| formula | symmetry | system | theory | remark | axial ⁹¹Zr hyperfine coupling b (A∥ = a + 2b) [MHz] |
|---|---|---|---|---|---|
| monoclinic ZrO2 | P21/c | Mg on Zr's site next to a vacancy of O, charge +1, spin 1/2, on the O site with 3 Zr at a mean 2.09 Å, about C1 symmetry, nucleus: Zr with 7 O at 2.05 to 2.31 Å, 2.31 Å from the atom with the most spin | r²SCAN on HSE06 geometries | this charge is never the stable one; the isotropic part lacks core polarization; in a test radical the isotropic part was over 25% off the all-electron value | -0.46 |
| zircon-type ZrSiO₄ | - | P-P pair (PSi–PSi), charge +1, spin 1/2, about Cs symmetry, nucleus: Zr with 8 O at 2.18 to 2.37 Å, with the most spin | DD-PBE0 on HSE06 geometries | hardly checked against measurements for such a metal; this charge is never the stable one; the orbital term is left out, and may be large; the isotropic part lacks core polarization | 27.9 |